DFT results

Ru₃ZnSi₂ in P4/mmm, No. 123
functional: PET-MAD-S 1.6 (machine-learned potential)
lowest optical phonon at the zone centre (negative if imaginary): 69.03 cm⁻¹

TaV₃Sn₄ in Amm2, No. 38
functional: PET-OMat-S (machine-learned potential)
bulk modulus: 91 GPa

LiCo₂GaSe₄ in I4̄2m, No. 121
functional: GGA-PBEsol
volume: 20.8 Å³/atom

LaIr₂B₂N in I4/mmm, No. 139, +0.8% [001] uniaxial strain
functional: HSE03
lowest optical phonon at the zone centre (negative if imaginary): 103.5 cm⁻¹

Ti8Fe2ZnCd in I4/mmm
functional: HISS
volume: 15.5 Å³/atom

AuPd in Pmmn
functional: LDA
remark: doubtful
mean Fermi velocity: 3.094 10⁵ m/s

MgIn₂S₄ in I4̄, No. 82
functional: GGA-PBEsol
bulk modulus: 30 GPa

AlSiS in C2/m, No. 12
functional: rVV10
highest zone-centre vibration of the computed cell: 505.8 cm⁻¹